Calculated properties

1T-TaS2 [P-3m1] by WC => density of states within about 0.2 eV of the Fermi level 0.468 states/eV per atom, mean Fermi velocity 5.586 10⁵ m/s
cubic AgBiCs2I6 by HSE06@PBE => calculated band gap 1.32 eV
CN2Ti3 [P-3m1, no. 164] by r2SCAN+D3(BJ) => density of states within about 0.4 eV of the Fermi level 0.356 states/eV per atom
SZn [P4_2/mnm, no. 136], (001) slab, 3.8-Å-thick slab by PBE+D3(BJ) (remark: doubtful: it includes the strain energy of another functional's geometry) => surface energy 0.61 J/m²
AlInO3 [R3c, no. 161], (11-20) slab, 10.3-Å-thick slab by PBEsol => ionization potential 6.67 eV
C15 HfZn2 [Fd-3m, no. 227], Zr substituting for Hf (Zr_Hf), 1 out of 8 by r²SCAN => lattice constant a 7.284 Å, mean distance from the doped site to its 16 nearest neighbours 3.060 Å, change in volume per atom 0.364 %
stishovite (SiO2) [P42/mnm], (001) surface, 6.7 Å film by r2SCAN+rVV10 (remark: doubtful: it includes the strain energy of another functional's geometry) => surface energy 3.34 J/m² [experiment: SiO2 (phase not stated): mean surface energy 0.307 J/m² (silica)]
fcc Ni, (111) slab, 22.3-Å-thick slab by PBE => density of states within about 0.2 eV of the Fermi level 1.757 states/eV per atom, spin polarisation near the Fermi level -80.30 %, largest spin moment on one atom 0.670 μB
AsCl3I3Sb [P3, no. 143], ultrathin sheet, 2-layer-thick film by HSE06 => calculated smallest direct gap 3.419 eV
Al4CuRu [R-3m, no. 166], neutral Cu antisite on the Ru site (Cu_Ru), 24-site supercell by r²SCAN => density of states within about 0.4 eV of the Fermi level 0.373 states/eV per atom
C4HfSn3 [P-43m, no. 215], neutral O at an interstitial site (O_i), 32-atom supercell, elemental reference states by PBE => defect formation energy -0.94 eV
PdZn3 [P-6m2], neutral Pd vacancy, 36-atom cell by LDA => density of states within about 0.4 eV of the Fermi level 0.357 states/eV per atom
Sn3Pb3Ge6Si8 [Pm] by LDA (remark: doubtful: it includes the strain energy of another functional's geometry) => energy of mixing from Sn3Ge3Si4 and Pb3Ge3Si4 in the Cm structure 1.736 meV/atom
CoNi3Si4 [R3] by PBE => density of states within about 0.4 eV of the Fermi level 0.348 states/eV per atom
As2CaPd2 [I4/mmm, no. 139], (100) slab, 6.4-Å-thick slab by LDA (remark: doubtful: it includes the strain energy of another functional's geometry) => surface energy 1.03 J/m²
rock-salt AgCl [Fm-3m], (110) surface, 3.8 Å film by PBE (remark: doubtful: it includes the strain energy of another functional's geometry) => surface energy 0.18 J/m²